According to HSE06 ΔSCF on r2SCAN+rVV10 geometries, a C atom (in C3H7AlO; bonded to H, O and 2 C) of the adsorbed product of the step O-H* + O-AlMe(OiPr)* → (O)2Al(OiPr)* + CH4 (earlier: AlMe2(OiPr) monomer binds at O-H and loses Me as CH4) on a-InGaZnO<sub>4</sub> with OH coverage of 6.9 nm⁻² (adsorbate coverage of 0.86 per nm²) (remark: its lab check passed, but had no case like this; one small patch, and a learned potential made the glass; the surface is metastable, as it has a lower form; the product may have lower forms) has a C 1s core ionization energy (relative to the vacuum level of the surface with no adsorbate, calibrated using one experimental peak) of 291.52 eV.

According to r2SCAN ΔSCF on r2SCAN+rVV10 geometries, a C atom (bonded to 3 H and N; C-N 1.42 Å) of intact adsorbed Ta(NMe2)5 on hydroxylated (-111) face of monoclinic-phase ZrO<sub>2</sub> bearing 4.5 bridging OH groups per square nanometer (adsorbate coverage of 0.75 per nm²) (remark: its lab check passed, but had no case like this; at best metastable, as a reacted form is lower; a bond of the surface opens) has a C 1s core ionization energy (relative to the vacuum level of the surface with no adsorbate, calibrated using one experimental peak) of 289.79 eV.

At the PBEsol ΔSCF on r2SCAN+rVV10 geometries level, a C atom (bonded to 3 H and C; 2.3 Å above the adsorbate-free surface's top heavy atom) of intact adsorbed SiH2(NEt2)2 on β-Si<sub>3</sub>N<sub>4</sub> (0001) surface without adsorbates (adsorbate coverage of 0.67 per nm²) (remark: its lab check passed, but had no case like this; the surface is metastable, as it has a lower form; partly dissociated, with a bond stretched by over 18%; at best metastable, as a reacted form is lower) shows a C 1s core ionization energy (relative to the vacuum level of the surface with no adsorbate, calibrated using one experimental peak) of 289.94 eV.

At the r2SCAN ΔSCF on r2SCAN+rVV10 geometries level, a C atom (in C2H6OSSb; bonded to 2 H, O and C) of the adsorbed product of the step O-Sb(OEt)2* + H2S → O-Sb(OEt)(SH)* + EtOH (earlier: Sb(OEt)3 binds at O-H and loses OEt as EtOH) on α-cristobalite SiO2(101) with 4.9 single silanols per nm² (coverage 0.61 per nm²) (remark: its lab check passed, but had no case like this; the product may have lower forms; less sure, as electrons probably drifted into a level that the hole pulls down) shows a C 1s core ionization energy (relative to the vacuum level of the surface with no adsorbate, calibrated using one experimental peak) of 292.01 eV.

At the PBEsol ΔSCF on r2SCAN+rVV10 geometries level, a C atom (in C2H5; bonded to 2 H and C, and to 3 W of the surface; one of 2 alike) of the adsorbed product of the step ZnEt* → Zn* + Et* (earlier: ZnEt2 dissociates at its bond to Et) on W(110) (clean surface) (adsorbate coverage of 0.88 per nm²) (remark: its lab check passed, but had no case like this; the product may have lower forms) shows a C 1s binding energy (referenced to the Fermi level, calibrated to one measured line) of 284.96 eV.

At the PBEsol ΔSCF on r2SCAN+rVV10 geometries level, a C atom (in C9H17N2Zr; bonded to 3 H and N; one of 4 alike) of the adsorbed product of the step O-H* + ZrCp(NMe2)3 → O-Zr(C5H5)(NMe2)2* + HNMe2 on OH/H-terminated Ge(100)-(2×1) (one of each per dimer, all OH on the same side of the dimer row) (adsorbate coverage of 0.78 per nm²) (remark: its lab check passed, but had no case like this; the product may have lower forms) shows a C 1s core ionization energy (relative to the vacuum level of the surface with no adsorbate, calibrated using one experimental peak) of 289.82 eV.

At the r2SCAN ΔSCF on r2SCAN+rVV10 geometries level, a C atom (in C2H6Al; bonded to 3 H and Al, and to Zn of the surface) of reacted AlMe2Cl (split into C2H6Al (on F, O and Zn) and Cl (on Zn)) on ZnO(10-10) (wurtzite), fluorinated, 11.9 F per square nanometre (adsorbate coverage of 0.75 per nm²) (remark: its lab check passed, but had no case like this; the surface is metastable, as it has a lower form; other products may be lower) shows a C 1s core ionization energy (relative to the vacuum level of the surface with no adsorbate, calibrated using one experimental peak) of 290.20 eV.

According to PBEsol ΔSCF on r2SCAN+rVV10 geometries, a C atom (in C2H5Zn; bonded to 3 H and C) of the adsorbed product of the step O-H* + ZnEt2 → O-ZnEt* + C2H6 on hydroxylated (001) face of monoclinic-phase HfO<sub>2</sub> bearing 7.6 bridging OH groups per square nanometer (adsorbate coverage of 0.95 per nm²) (remark: its lab check passed, but had no case like this; the product may have lower forms) has a C 1s core ionization energy (relative to the vacuum level of the surface with no adsorbate, calibrated using one experimental peak) of 289.35 eV.

At the r2SCAN ΔSCF on r2SCAN+rVV10 geometries level, a C atom (bonded to 3 H and N; C-N 1.47 Å; one of 3 alike) of intact adsorbed Hf(NEtMe)4 on Ru(0001) with a quarter monolayer of atomic oxygen adsorbed at hcp hollows in a (2×2) arrangement (adsorbate coverage of 0.57 per nm²) (remark: its lab check passed, but had no case like this) shows a C 1s binding energy (referenced to the Fermi level, calibrated to one measured line) of 285.13 eV.

At the PBEsol ΔSCF on r2SCAN+rVV10 geometries level, a C atom (in C2H6Al; bonded to 3 H and Al) of the adsorbed product of the step AlMe3 → AlMe2* + Me* on Cu(100) (clean surface) (adsorbate coverage of 0.99 per nm²) (remark: its lab check passed, but had no case like this; the product may have lower forms) shows a C 1s binding energy (referenced to the Fermi level, calibrated to one measured line) of 283.36 eV.

According to r2SCAN ΔSCF on r2SCAN+rVV10 geometries, a C atom (in C4H12N2Si; bonded to 3 H and N; one of 4 alike) of reacted SiH2(NMe2)2 (split into C4H12N2Si (on Ir and O), H (on O) and H (on Ir)) on Ir(111) with a quarter monolayer of O adsorbed at fcc hollows in a (2×2) pattern (adsorbate coverage of 0.98 per nm²) (remark: its lab check passed, but had no case like this; other products may be lower; the hole is probably overscreened in this small cell) has a C 1s binding energy (referenced to the Fermi level, calibrated to one measured line) of 285.81 eV.

At the HSE06 ΔSCF on r2SCAN+rVV10 geometries level, a C atom (in C3H9Si; bonded to 3 H and Si; one of 3 alike) of the adsorbed product of the step O-H* + SiMe3(NMe2) → O-SiMe3* + HNMe2 on hydroxyl-covered α-Al<sub>2</sub>O<sub>3</sub>(0001) bearing 5.1 bridging and 5.1 terminal OH per nm² (adsorbate coverage of 0.73 per nm²) (remark: its lab check passed, but had no case like this; the product may have lower forms) shows a C 1s core ionization energy (relative to the vacuum level of the surface with no adsorbate, calibrated using one experimental peak) of 289.31 eV.

At the HSE06 ΔSCF on r2SCAN+rVV10 geometries level, a C atom (in C2H6GaO; bonded to 2 H, C and Ga) of the adsorbed product of the step O-GaEt2* + H2O → O-GaEt(OH)* + C2H6 (earlier: GaEt3 binds at O-H and loses Et as C2H6) on hydroxylated bixbyite In<sub>2</sub>O<sub>3</sub>(111) surface with 3.4 bridging OH groups per nm² (adsorbate coverage of 0.56 per nm²) (remark: its lab check passed, but had no case like this; the product may have lower forms) shows a C 1s core ionization energy (relative to the vacuum level of the surface with no adsorbate, calibrated using one experimental peak) of 288.45 eV.

At the PBEsol ΔSCF on r2SCAN+rVV10 geometries level, a C atom (in C6H18HfN3; bonded to 3 H and N; one of 6 alike) of reacted Hf(NMe2)4 (split into C6H18HfN3 (on O and Ti) and C2H6N (on Ti)) on bare rutile TiO2(110) (coverage 0.87 per nm²) (remark: its lab check passed, but had no case like this; other products may be lower) shows a C 1s core ionization energy (relative to the vacuum level of the surface with no adsorbate, calibrated using one experimental peak) of 290.95 eV.

At the PBEsol ΔSCF on r2SCAN+rVV10 geometries level, a C atom (in a molecule with no bond to the surface; bonded to 3 H and S) of intact adsorbed MeSO3H on OH/H-terminated Si(100)-(2×1) (one of each per dimer, all OH on the same side of the dimer row) (adsorbate coverage of 0.85 per nm²) (remark: its lab check passed, but had no case like this; the surface is metastable, as it has a lower form; at best metastable, as a reacted form is lower) shows a C 1s core ionization energy (relative to the vacuum level of the surface with no adsorbate, calibrated using one experimental peak) of 290.95 eV.

According to HSE06 ΔSCF on r2SCAN+rVV10 geometries, a C atom (bonded to 3 H and C) of intact adsorbed Pt(MeCp)Me3 on bare (10-10) face of GaN (adsorbate coverage of 1.01 per nm²) (remark: its lab check passed, but had no case like this; partly dissociated, with a bond stretched by over 18%; at best metastable, as a reacted form is lower) has a C 1s core ionization energy (relative to the vacuum level of the surface with no adsorbate, calibrated using one experimental peak) of 290.10 eV.

At the r2SCAN ΔSCF on r2SCAN+rVV10 geometries level, a C atom (in C6H16NSi; bonded to H, N and 2 C; one of 2 alike) of reacted SiH3(NiPr2) (split into C6H16ClNSi (with Cl from the slab, with no bond to the surface) and H (on Ge)) on Si<sub>0.5</sub>Ge<sub>0.5</sub>(100)-(2×1):Cl with one Cl per dimer atom (adsorbate coverage of 0.82 per nm²) (remark: its lab check passed, but had no case like this; one random arrangement of the alloy; other products may be lower) shows a C 1s core ionization energy (relative to the vacuum level of the surface with no adsorbate, calibrated using one experimental peak) of 290.97 eV.

At the PBEsol ΔSCF on r2SCAN+rVV10 geometries level, a C atom (in C2H5S; bonded to 2 H, C and S) of reacted EtSH (split into C2H5S (on Y) and H (on O)) on hydroxylated bixbyite Y<sub>2</sub>O<sub>3</sub>(111) surface with 3.1 bridging OH groups per nm² (adsorbate coverage of 0.52 per nm²) (remark: its lab check passed, but had no case like this; other products may be lower) shows a C 1s core ionization energy (relative to the vacuum level of the surface with no adsorbate, calibrated using one experimental peak) of 289.31 eV.

At the PBEsol ΔSCF on r2SCAN+rVV10 geometries level, a C atom (in C11H19O2; bonded to H and 2 C) of reacted 2,2,6,6-tetramethyl-3,5-heptanedione (enol) (split into C11H19O2 (on Cu) and H (on O)) on bare Cu2O(111) (coverage 0.81 per nm²) (remark: its lab check passed, but had no case like this; another termination may be more stable; the surface is metastable, as it has a lower form; includes a rearrangement of the slab; other products may be lower; less sure, as electrons probably drifted into a level that the hole pulls down) shows a C 1s core ionization energy (relative to the vacuum level of the surface with no adsorbate, calibrated using one experimental peak) of 289.29 eV.

At the PBEsol ΔSCF on r2SCAN+rVV10 geometries level, a C atom (bonded to H and 2 C, and to Rh of the surface; one of 3 alike) of intact adsorbed Ru(EtCp)2 on Rh(111) (clean surface) (adsorbate coverage of 1.01 per nm²) (remark: its lab check passed, but had no case like this; partly dissociated, with a bond stretched by over 18%) shows a C 1s binding energy (referenced to the Fermi level, calibrated to one measured line) of 284.25 eV.

At the r2SCAN ΔSCF on r2SCAN+rVV10 geometries level, a C atom (bonded to 2 H, C and Si) of intact adsorbed Si(nPr)(OMe)3 on Mo(110) (clean surface) (adsorbate coverage of 0.65 per nm²) (remark: its lab check passed, but had no case like this; at best metastable, as a reacted form is lower; the hole is probably overscreened in this small cell; a charge-transfer final state, so the main line may lie higher) shows a C 1s binding energy (referenced to the Fermi level, calibrated to one measured line) of 285.98 eV.

According to PBEsol ΔSCF on r2SCAN+rVV10 geometries, a C atom (in CH4GaO; bonded to 3 H and Ga) of the adsorbed product of the step O-GaMe2* + H2O → O-GaMe(OH)* + CH4 (earlier: GaMe3 binds at O-H and loses Me as CH4) on hydroxylated β-Ga2O3(010), with 5.8 terminal OH and 5.8 bridging OH per nm² (coverage 0.73 per nm²) (remark: its lab check passed, but had no case like this; the product may have lower forms) has a C 1s core ionization energy (relative to the vacuum level of the surface with no adsorbate, calibrated using one experimental peak) of 289.47 eV.

According to r2SCAN ΔSCF on r2SCAN+rVV10 geometries, a C atom (in C2H6N; bonded to 3 H and N; one of 2 alike) of the adsorbed product of the step ZrCp(NMe2)3 → Zr(C5H5)(NMe2)2* + NMe2* on bare (100) face of TiN (adsorbate coverage of 0.86 per nm²) (remark: its lab check passed, but had no case like this; the program warned about the relaxation's electronic state; the product may have lower forms; the hole is probably overscreened in this small cell) has a C 1s binding energy (referenced to the Fermi level, calibrated to one measured line) of 286.21 eV.